rhombohedral Sc$_{2}$RuCo$_{3}$ [R$\bar{3}$m] | MACE-MPA-0 (machine-learned potential) | lowest optical phonon at the zone centre (negative if imaginary) 97.82 cm⁻¹
orthorhombic TaNb$_{2}$ [Cmcm] | DFT-HSE06 | lowest optical phonon at the zone centre (negative if imaginary) 90.05 cm⁻¹